Simulation summary

| Compound | Symmetry | Method | Remark | net spin moment [μB per atom] |
|---|---|---|---|---|
| Ba2Ge | Fm-3m, no. 225 | DFT (r2SCAN) | - | 0.0 |
| Hf4Zr2TiN8 | I4/mmm, no. 139 | DFT (r2SCAN) | - | 0.0 |
| BaGeF6 | R-3m, no. 166 | DFT (r2SCAN) | - | 0.0 |
| NaTiS4 | C2/c, no. 15 | DFT (r2SCAN) | - | 0.0 |
| Tm2Ge2O7 | P41212, no. 92 | DFT (r2SCAN) | 4f moments left out | 0.0 |
| CsTiON | Pbca, no. 61 | DFT (r2SCAN) | - | 0.0 |
| TiTe2 | P63mc | r2SCAN+rVV10 | - | 0.0 |
| Hg8Cd7PdO16 | P21/c, no. 14 | hybrid DFT (HSE06) | - | 0.0 |
| ordered Mg0.6Hg0.4Se | I-4m2, no. 119 | r2SCAN+rVV10 | - | 0.0 |
| ZrNbGa4 | Pmc21, no. 26 | DFT (r2SCAN) | - | 0.0 |
| Tl15Sr16AuBr32Cl16 | Cm | r2SCAN+rVV10 | - | 0.0 |
| Fe4B6O13 | I-42m, no. 121 | r2SCAN+U | - | 0.0 |
| K6Ta5V5O28 | Cm, no. 8 | DFT (r2SCAN) | - | 0.0 |
| Sc5Ru3 | P4/mmm | DFT (r2SCAN) | - | 0.0 |
| ZrRhGe2 | Pbam | DFT (r2SCAN) | - | 0.0 |
| Ti4Al2ON | P-3m1, no. 164 | DFT (r2SCAN) | - | 0.0 |
| V2SiO4 | Fd-3m, no. 227 | DFT (r2SCAN) | - | 0.0 |
| Ni2V2O7 | P21/c, no. 14 | r2SCAN+U | the magnetic order is undecided | 0.0 |
| half-Heusler HfPtGe | F-43m, no. 216 | DFT (r2SCAN) | - | 0.0 |
| Li2ScHfN3 | P2/m | DFT (r2SCAN) | - | 0.0 |
| BaSr3Be4F16 | P-4, no. 81 | DFT (r2SCAN) | - | 0.0 |
| BaNb16V9Cr12Si8 | P-6m2, no. 187 | DFT (r2SCAN) | - | 0.0 |
| Cd16Ga16O15N16Te | P1, no. 1 | hybrid DFT (HSE06) | - | 0.0 |
| rhombohedral AlV2O4 | - | DFT (r2SCAN) | the magnetic order is undecided | 0.0 |
| Y2Ge3Cl | Cmcm, no. 63 | r2SCAN+rVV10 | - | 0.0 |
| CsScSe2 | R-3m | r2SCAN+rVV10 | - | 0.0 |
| Ca2HfZr2C3O2 | I4/mmm, no. 139 | DFT (r2SCAN) | - | 0.0 |
| UCo2B2 | I4/mmm | DFT (PBEsol) | - | 0.0 |
| Sc2Zr2Mn3Ni3Ru2 | P-6m2 | DFT (r2SCAN) | - | 0.0 |
| Ni43Au14Al2 | P-3, no. 147 | DFT (r2SCAN) | the magnetic order is undecided | 0.5 |
| TlScZr2Se6 | P-31m, no. 162 | DFT (r2SCAN) | - | 0.0 |
| TlLa11Mo12N36 | C2, no. 5 | HSEsol | - | 0.0 |